| Formula | Case | Functional | Remark | Result |
|---|---|---|---|---|
| Al(Me-amd)(CH3)2 adsorbed on Ru(10-15) | Me-amd: N,N'-dimethylacetamidinate | rev-vdW-DF2 | some starts fell apart, so it may be short-lived | nearest surface Ru distance from adsorbate Al 2.50 Å; nearest surface Ru distance from adsorbate C 2.35 Å; nearest surface Ru distance from adsorbate N 2.06 Å; longest aluminum-carbon bond length in the adsorbate 2.10 Å; Al–N bond length in the adsorbate 2.04 Å; longest carbon-nitrogen bond length in the adsorbate 1.48 Å |
| AlH2(Me-amd) adsorbed on Al-terminated RuAl(100) | Me-amd: N,N'-dimethylacetamidinate | rev-vdW-DF2 | - | nearest surface Ru distance from adsorbate Al 2.51 Å; shortest Al(adsorbate)–Al(surface) bond length 2.53 Å; nearest surface Al distance from adsorbate N 2.07 Å; nearest surface Al distance from adsorbate H 1.82 Å; Al–N bond length in the adsorbate 1.90 Å; longest carbon-nitrogen bond length in the adsorbate 1.47 Å |